{"compound": "Ca2AgBiTe4", "space_group": "Cmmm", "system": "pair: Ag Ca", "method": "a learned potential", "lowest two-atom swap energy from a machine-learned potential (MLIP-relaxed cells, no DFT relaxation) [eV]": 0.53, "E(lowest other ordering) − E(crystal) from an ML potential (ML-relaxed cells without DFT relaxation, smallest cells only unless clearly negative in another) [meV atom⁻¹]": 81}